Calculated properties

Compound, Space group, System, Method, Remark, Result
"initially bare Al(111), after adsorbing 10.9 O per nm²", -, 0.83 nm² cell, RPBE//r2SCAN+rVV10, r2SCAN+rVV10 missed its lab check on level shifts, work function Φ 4.32 eV; ΔWF vs. unmodified surface 0.30 eV
S vacancy (V_S) in a free-standing puckered GeS monolayer, -, -, hybrid DFT (HSE06), the defect holds the carrier little better than the perfect sheet does; an unsure charge correction; such values missed their lab check, (+2/+1) defect level above the top of the valence band -0.36 eV; (+2/+1) defect level below the bottom of the conduction band 2.82 eV; absolute (+2/+1) transition level (vacuum level = 0) -5.95 eV; (-1/-2) defect level above the top of the valence band 2.61 eV; (-1/-2) defect level below the bottom of the conduction band -0.15 eV; absolute (-1/-2) transition level (vacuum level = 0) -2.98 eV
α-Al2O3, R-3c, "P on Al's site, charge -3, spin 1/2, about C1 symmetry", hybrid DFT (HSE06), this charge is never the stable one, N↑ − N↓ summed over all Al atoms 0.07 electrons; N↑ − N↓ summed over all O atoms 0.36 electrons; N↑ − N↓ summed over all P atoms 0.58 electrons
amorphous In-Zn oxide (In:Zn = 1:3), -, "Zn atom (bonded to 4 O; 3.11 Å from the defect) at interstitial H (charge -1; as a hydroxyl; nearest metals Zn at 2.0 Å, Zn at 2.2 Å, Zn at 2.6 Å, In at 2.6 Å and Zn at 2.7 Å)", HSE06 on r2SCAN geometries, "such values missed their lab check; a learned potential made the glass; it may ionize in a larger cell; metals trap two of the electrons, and in HSE06 such forms are almost never as stable as charge +1", QCC C_Q for Zn-67 -12.1 MHz